## GaN, Bi atom occupying a Ga lattice site, charge-neutral
GGA-PBEsol results
on-site spring constant k_min of bismuth in the most compliant direction: 17.6 eV/Å²
on-site force constant of Bi along the intermediate principal axis: 18.2 eV/Å²
on-site spring constant k_max of bismuth in the direction of greatest stiffness: 18.2 eV/Å²